Calculated properties

At the r²SCAN+rVV10 level, Al(NMe2)3 adsorbed on amorphous SiO2 with 4.1 OH per nm² (associative (non-dissociative) adsorption at 0.69 nm⁻²) (remark: one small patch, and a learned potential made the glass; the surface is metastable, as it has a lower form; at best metastable, as a reacted form is lower in r2SCAN+rVV10) shows a deformation energy of the surface of 1.99 eV, a deformation energy of the adsorbate of 1.28 eV, an interaction energy of the deformed adsorbate and surface of -4.84 eV and a nonlocal dispersion term of the adsorption energy of -0.72 eV.

At the r²SCAN+rVV10 level, GaMe adsorbed on hydroxylated α-Al2O3(0001), with 15.3 bridging OH per nm² (coverage 0.73 per nm², intact) shows a deformation energy of the surface of 0.16 eV, a deformation energy of the adsorbate of 0.01 eV, an interaction energy of the deformed adsorbate and surface of -1.09 eV, a nonlocal dispersion term of the adsorption energy of -0.24 eV, a zero-point energy change on adsorption of 0.06 eV and a highest harmonic wavenumber of the adsorbate of 3070 cm-1.

According to r²SCAN+rVV10, SO<sub>2</sub> adsorbed on Si(111)-(1×1)-H with monolayer H termination of the top Si atoms (associative (non-dissociative) adsorption at 0.87 nm⁻²) has a deformation energy of the surface of 0.01 eV, a deformation energy of the adsorbate of 0.00 eV, an interaction energy of the deformed adsorbate and surface of -0.19 eV, a nonlocal dispersion term of the adsorption energy of -0.12 eV, a zero-point energy change on adsorption of 0.02 eV and a highest harmonic wavenumber of the adsorbate of 1353 cm-1.

At the r²SCAN+rVV10 level, AlCl3 adsorbed on bare θ-TaN(0001), ending in Ta (molecular adsorbate, areal density 1.12 nm⁻²) (remark: the surface is metastable, as it has a lower form; at best metastable, as a reacted form is lower in r2SCAN+rVV10) shows a deformation energy of the surface of 0.13 eV, a deformation energy of the adsorbate of 0.77 eV, an interaction energy of the deformed adsorbate and surface of -3.83 eV, a nonlocal dispersion term of the adsorption energy of -0.52 eV, a zero-point energy change on adsorption of 0.01 eV and a highest harmonic wavenumber of the adsorbate of 471 cm-1.

At the r²SCAN+rVV10 level, SiHCl<sub>3</sub> on θ = 0.25 ML O (fcc hollows, 2×2) on Ir(111) (associative (non-dissociative) adsorption at 0.98 nm⁻²) (remark: partly dissociated, with a bond stretched by over 18%; at best metastable, as a reacted form is lower in r2SCAN+rVV10) shows a deformation energy of the surface of 0.39 eV, a deformation energy of the adsorbate of 3.51 eV, an interaction energy of the deformed adsorbate and surface of -5.13 eV, a nonlocal dispersion term of the adsorption energy of -0.71 eV, a zero-point energy change on adsorption of 0.01 eV and a highest harmonic wavenumber of the adsorbate of 2274 cm-1.

According to r²SCAN+rVV10, HF adsorbed at the a-HfO<sub>2</sub> surface with an F density of 6.7 per nm² (associative (non-dissociative) adsorption at 0.84 nm⁻²) (remark: one small patch, and a learned potential made the glass; the surface is metastable, as it has a lower form; at best metastable, as a reacted form is lower in r2SCAN+rVV10; a bond of the surface opens) has a deformation energy of the surface of 0.40 eV, a deformation energy of the adsorbate of 0.26 eV, an interaction energy of the deformed adsorbate and surface of -1.82 eV, a nonlocal dispersion term of the adsorption energy of -0.08 eV, a zero-point energy change on adsorption of 0.07 eV and a highest harmonic wavenumber of the adsorbate of 2237 cm-1.

According to r²SCAN+rVV10, SiH<sub>2</sub>Cl<sub>2</sub> on unpassivated, bare Cu(100) (associative (non-dissociative) adsorption at 0.99 nm⁻²) (remark: at best metastable, as a reacted form is lower in r2SCAN+rVV10) has a deformation energy of the surface of 0.11 eV, a deformation energy of the adsorbate of 2.63 eV, an interaction energy of the deformed adsorbate and surface of -3.76 eV, a nonlocal dispersion term of the adsorption energy of -0.42 eV, a zero-point energy change on adsorption of -0.06 eV and a highest harmonic wavenumber of the adsorbate of 1517 cm-1.

According to r²SCAN+rVV10, HCl adsorbed at the bare (10-10) face of β-Si<sub>3</sub>N<sub>4</sub> (associative (non-dissociative) adsorption at 0.76 nm⁻²) (remark: at best metastable, as a reacted form is lower in r2SCAN+rVV10) has a deformation energy of the surface of 0.19 eV, a deformation energy of the adsorbate of 0.01 eV, an interaction energy of the deformed adsorbate and surface of -0.86 eV, a nonlocal dispersion term of the adsorption energy of -0.12 eV, a zero-point energy change on adsorption of 0.06 eV and a highest harmonic wavenumber of the adsorbate of 2758 cm-1.

At the r²SCAN+rVV10 level, iPrOH adsorbed on bare TiN(100) (associative (non-dissociative) adsorption at 0.86 nm⁻²) shows a deformation energy of the surface of 0.06 eV, a deformation energy of the adsorbate of 0.02 eV, an interaction energy of the deformed adsorbate and surface of -1.02 eV and a nonlocal dispersion term of the adsorption energy of -0.31 eV.

According to r²SCAN+rVV10, MeOH adsorbed on a free monolayer of MoS2 (associative (non-dissociative) adsorption at 0.72 nm⁻²) has a deformation energy of the surface of 0.00 eV, a deformation energy of the adsorbate of 0.00 eV, an interaction energy of the deformed adsorbate and surface of -0.24 eV, a nonlocal dispersion term of the adsorption energy of -0.14 eV, a zero-point energy change on adsorption of 0.02 eV and a highest harmonic wavenumber of the adsorbate of 3807 cm-1.

According to r²SCAN+rVV10, aniline adsorbed on Si0.5Ge0.5(100), with OH on each dimer's Si and H on its Ge, on alternate sides of the row (coverage 0.82 per nm², intact) (remark: one random arrangement of the alloy) has a deformation energy of the surface of 0.13 eV, a deformation energy of the adsorbate of 0.08 eV, an interaction energy of the deformed adsorbate and surface of -0.97 eV and a nonlocal dispersion term of the adsorption energy of -0.30 eV.

At the r²SCAN+rVV10 level, chlorotrimethylsilane on the bare RuO<sub>2</sub>(110) surface (associative (non-dissociative) adsorption at 0.85 nm⁻²) (remark: the slab's magnetism is unchecked; the slab's magnetism is probably much exaggerated; at best metastable, as a reacted form is lower in r2SCAN+rVV10) shows a deformation energy of the surface of 0.09 eV, a deformation energy of the adsorbate of 0.11 eV, an interaction energy of the deformed adsorbate and surface of -1.64 eV and a nonlocal dispersion term of the adsorption energy of -0.52 eV.